Within rev-vdW-DF2, a neutral Te vacancy (site 4 of 4) in WMoTe4 (P21/m) (24-atom cell) is found to have a DOS near EF (about ±0.4 eV) of 0.339 states/eV per atom.